First-principles data

1. monoclinic MnFe3 [C2/m, #12]: DFT (r2SCAN) total magnetic moment per atom 2.84 μ_B/atom
2. trigonal Co3AgCuIn [P3m1, #156]: DFT (PBEsol) total magnetic moment per atom 0.59 μ_B/atom
3. tetragonal MnCo4Ni3 [P-4m2, #115], [001] axis strained uniaxially by -1%: DFT (PBE) total magnetic moment per atom 1.48 μ_B/atom
4. monoclinic Hf2VS6 [C2/m, #12], under biaxial strain of +3.6% in the (010) plane, other dimensions fixed: PBE+D3(BJ) total magnetic moment per atom 0.11 μ_B/atom
5. Ni8CO [P4/mmm], spins ferromagnetic: DFT (r2SCAN) total magnetic moment per atom 0.33 μ_B/atom
6. tetragonal PdFeZn2 [P4/mmm, #123], lattice parameters set to PdPtZn2 values: DFT (PBE) total magnetic moment per atom 0.61 μ_B/atom
7. orthorhombic Na2LiVO3 [Pnnm, #58]: PBE+U total magnetic moment per atom 0.00 μ_B/atom
8. hexagonal KMoAsCl2 [P-6m2, #187], lattice parameters set to KTiAsCl2 values: DFT (r2SCAN) total magnetic moment per atom 0.28 μ_B/atom